First-principles data

When the (001) surface of Sc4BBi2 in I4/mmm (22.4 Å film) is calculated with DFT (LDA), the work function Φ is 2.97 eV.

We ran DFT-PBEsol on the (110) surface plane of MgSrBaAs2 in Cmc21 (film thickness 13.1 Å) and found that its calculated minimum direct band gap is 0.860 eV.

When the (001) surface of Y4Ge2N in I4/mmm (15.1 Å film) is calculated with DFT-r2SCAN, the D(E) averaged from about 0.2 eV below to about 0.2 eV above EF is 0.601 states/eV per atom.

When a neutral Ta monovacancy (V_Ta) (site 2 of 2) in Ta3ZrC4 in I4/mmm (32-atom simulation cell, with respect to the elemental phases) is calculated with MS-PBEl (remark: doubtful: it includes the strain energy of another functional's geometry), the formation energy is 4.66 eV.

When undoped ZrV2O7 (Pa-3) is measured, the optical gap is 2.05 eV (ceramic, 298 K, UV-vis absorption). We ran r²SCAN+rVV10 on Ir substituting for V in ZrV2O7 in Pa-3 (1 in 8) and found that its calculated widest DOS gap near the Fermi level EF is 0.899 eV and its calculated energy of the lowest unoccupied state relative to the highest occupied state is 0.769 eV.

We ran DFT-r2SCAN on the (110) surface plane of Sn4Zn2Sr3 in C2/m (film thickness 8.7 Å) and found that its work function Φ is 3.20 eV.

When Sc substituting for Zr (Sc_Zr) in Zr3O in P6322 (sublattice concentration 1/18) is calculated with DFT-r2SCAN, the lattice constant a is 5.654 angstrom, the lattice parameter c is 5.197 angstrom, the average bond length at the dopant site (2 nearest neighbors) is 2.244 angstrom and the relative change in mean atomic volume is -0.097 %.

We ran r²SCAN+D3(BJ)+SOC on a freestanding sheet of Pt2Hf3Se10 in C2/m (2 monolayers) and found that its IP is 5.46 eV.

When Fe2PbP4O14 in P-1 is calculated with DFT (LDA) (remark: not the ground state), the max. atomic spin moment ms is 4.186 μ_B.

When Ti substituting for Cr (Ti_Cr) in CrCdRbCl6 in P312 (sublattice concentration 1/6) is calculated with r²SCAN+rVV10, the net spin magnetisation per cell is 16 μ_B and the max. atomic spin moment ms is 2.820 μ_B.

When P substituting for Ga (P_Ga) in chalcopyrite GaAgTe2 (sublattice concentration 1/8) is calculated with DFT-r2SCAN, the lattice constant a is 6.368 angstrom, the lattice parameter c is 12.19 angstrom, the average bond length at the dopant site (4 nearest neighbors) is 2.720 angstrom and the relative change in mean atomic volume is 0.709 %.

When the (010) surface plane of SnZnAsSb in Cc (film thickness 4.3 Å) is calculated with DFT-PBEsol, the calculated minimum direct band gap is 0.969 eV.

When a neutral B interstitial defect (B_i) in NiPt6W in P4/mmm (calculated in a cell of 32 atoms) is calculated with DFT-r2SCAN, the D(E) averaged from about 0.4 eV below to about 0.4 eV above EF is 0.761 states/eV per atom, the near-EF spin polarization is -22.27 %, the net spin magnetisation per cell is 3.671 μ_B and the max. atomic spin moment ms is 1.004 μ_B.

When a neutral Hf monovacancy (V_Hf) in Pd2HfSi2 in I4/mmm (25-atom simulation cell, with respect to the elemental phases) is calculated with PET-OMAD-S (machine-learned potential), the formation energy is 3.23 eV.

We ran DFT-r2SCAN on NiSrBaF6 in P3m1 and found that its atomic volume is 13.5 Å³/atom.

We ran DFT-r2SCAN on the (010) surface of La2S3 in C2/m (18.9 Å film) and found that its E_vac − E_CBM is 2.60 eV.

We ran vdW-DF on the (110) surface plane of PdTi4S8 in I-4m2 (film thickness 9.9 Å) (remark: doubtful) and found that its work function Φ is 5.38 eV.

We ran optB88-vdW on InCaSr2N in P4/mmm and found that its D(E) averaged from about 0.4 eV below to about 0.4 eV above EF is 0.862 states/eV per atom.

When Au4VHf in P4/mmm is calculated with DFT-PBEsol, the lowest zone-center optical phonon frequency (negative if imaginary) is 60.36 cm⁻¹.

We ran DFT-PBEsol on a neutral Hf monovacancy (V_Hf) in Zr6HfSc in Amm2 (32-atom simulation cell, with respect to the elemental phases) and found that its formation energy is 2.50 eV.

We ran DFT-r2SCAN on a neutral Zn monovacancy (V_Zn) (site 3 of 7) in Zn7S5Te2 in Cm (28-atom simulation cell, with respect to the elemental phases) and found that its formation energy is 3.18 eV.

When the (010) surface of Pb5SSe2Te2 in C2/m (4.4 Å film) is calculated with DFT-PBEsol, the IP is 4.70 eV.

When AlGa3PAs2Sb in P1 is calculated with DFT-r2SCAN, the atomic volume is 23.6 Å³/atom.

We ran MACE-MPA-0 (machine-learned potential) on Zr5NbAu2 in P-4m2 and found that its Voigt–Reuss–Hill shear modulus is 46.15 GPa, its E_Hill is 124.2 GPa, its ω_max(Γ) of the simulation cell is 179.3 cm⁻¹, its energy of mixing ΔE_mix (reference states: Nb3Au and Zr3Au, both in space group Pm-3n) is 22.56 meV atom⁻¹, its Poisson's ratio νH in the Hill approximation is 0.346 and its longitudinal wave speed cL in a polycrystal is 4.482 km/s.

We ran HISS on neutral antisite S on the W sublattice (S_W) in WK3S4 in I-43m (calculated in a cell of 32 atoms) and found that its D(E) averaged from about 0.4 eV below to about 0.4 eV above EF is 0.380 states/eV per atom.

We ran PET-OMAD-S (machine-learned potential) on a neutral Ge monovacancy (V_Ge) (site 13 of 14) in SnGe14C in P3m1 (48-atom simulation cell, with respect to the elemental phases) and found that its formation energy is 1.03 eV.

We ran DFT-PBEsol on neutral antisite Sc on the Ga sublattice (Sc_Ga) (site 2 of 3) in Ga3PdSc4 in Pmm2 (32-atom simulation cell, with respect to the elemental phases) and found that its formation energy is 1.79 eV.

When Ga substituting for Cu (Ga_Cu) in Cu2Na3SbO6 in C2/m (sublattice concentration 1/6) is calculated with DFT-HSE06 (remark: not the ground state), the calculated widest DOS gap near the Fermi level EF is 2.746 eV, the calculated energy of the lowest unoccupied state relative to the highest occupied state is 0.000 eV, the net spin magnetisation per cell is 4 μ_B and the max. atomic spin moment ms is 0.707 μ_B.

When Pb substituting for Ga in Cu2Ga2SeTe3 in C2 (1 in 8) is calculated with MS-B86bl (remark: doubtful: it includes the strain energy of another functional's geometry), the energy of substitution is 1.09 eV.

When a neutral Pb vacancy (next to 4 Se and 2 Te) in Mg2Pb2Se3Te in P1 (32-atom cell) is calculated with DFT-HSE06, the calculated widest DOS gap near the Fermi level EF is 1.728 eV and the calculated energy of the lowest unoccupied state relative to the highest occupied state is 0.000 eV.

When AlNi4 in I4/m is calculated with PET-OMat-S (machine-learned potential), the atomic volume is 11.2 Å³/atom.

We ran DFT-PBEsol on neutral antisite Lu on the Rh sublattice (Lu_Rh) in C15 Rh2Lu (calculated in a cell of 24 atoms) and found that its D(E) averaged from about 0.4 eV below to about 0.4 eV above EF is 0.787 states/eV per atom.